Computed values

[a mean-field microkinetic model on rev-vdW-DF2 (worse than guessing on published processes)] thermal ALD of Mo on Mo(110) from MoHCp(CO)3, then NH3, then H2, doses: 10 Pa for 2 s then 100 Pa for 10 s then 100 Pa for 10 s, with 5 s purges (remark: this model missed its lab check; the model has no sink for the precursor's carbon, so any that stays limits growth; no growth of Mo, with solid C favoured; that may be false, as this functional puts deposition too far uphill): net areal density of Mo atoms added per cycle at 100 °C = 0.00 atoms/nm²